rev-vdW-DF2 predicts that TaBr₅ (Pnma, #62) has an energy of a C2/m polymorph relative to this structure of 0.000 eV per atom.